Calculations on NbMo3Se8 [P-6m2] with PET-MAD-S 1.6 (machine-learned potential) (remark: doubtful: it includes the strain energy of another functional's geometry) yield an enthalpy of formation of -0.79 eV/atom.
With GGA-PBE, we obtain for Hf3SnO8 [Pm-3m] (remark: doubtful: it includes the strain energy of another functional's geometry) an enthalpy of formation of -2.92 eV/atom.
With DFT-LDA, we obtain for YScGaN3 [I4mm] an enthalpy of formation of -1.51 eV/atom.
Calculations on Cd3Ga2O6 [R3m] with DFT-LDA yield an enthalpy of formation of -1.68 eV/atom.